First-principles data

Crystal	Symmetry	Case	Method	Remark	Result	expt.
SiC	#4	-	r²SCAN, without spin-orbit coupling, over all directions	-	average electron effective mass 0.42 m0	SiC (phase not stated): electron mass 0.6 m_e (mean value)
MnFe4Al	Pmma	-	r²SCAN	-	crystal density 6.86 g cm⁻³; energy above the lowest-energy combination of other phases 47 meV atom⁻¹; cohesive energy Ec 4.34 eV/atom; N(EF) 0.57 per eV per atom	-
Mg9CdZn10O20	#6	-	r²SCAN+rVV10	-	average electron effective mass 0.32 m0	-
Li2TeO4	#14	(100) slab	HSE06, as a correction to r²SCAN+rVV10	-	ionisation energy calculated with HSE06 6.36 eV; HSE06 electron affinity of the most stable surface 2.45 eV	-
Mg4(SO4)3(SeO4)	P-4m2	-	r²SCAN	-	bulk modulus B 99 GPa	-
Si2B2O7	#14	-	r²SCAN	-	E_form -2.59 eV/atom	-
CaB6	#221	(111) slab	RPBE	-	RPBE E_ads(N2, molecular) -0.10 eV	-
SnV2Br6	#12	-	HSE06	-	theoretical minimum direct band gap 2.31 eV	-
LaAg13Al12O26	R-3	-	r²SCAN	-	atomic volume 11.5 Å^3/atom	-
TaIrB	#62	(011) slab	r²SCAN	-	specific surface energy 2.70 J/m^2	-
TiAlSn	#129	-	r²SCAN	the magnetic order is undecided	maximum on-site magnetic moment 0.11 μB; net magnetization 0.03 T; absolute value of the spin polarization at EF 16 %; ferromagnetic stabilization energy relative to the lowest competing magnetic order 0.0 meV per magnetic atom	-
Sc2Si	#62	-	r²SCAN	-	atomic volume 19.6 Å^3/atom	-